DFT results

near-interface oxygen vacancy in the Al2O3/As-terminated In0.5Ga0.5As(001) stack, 2.8 Å into the amorphous Al2O3 from interface 1, the upper As-terminated (001) face of In0.5Ga0.5As against Al2O3, at a site bonded to 3 Al by TASK (remark: one site in one model; shallow levels aren't counted) -> stable charge across the gap of In0.5Ga0.5As 0.00 e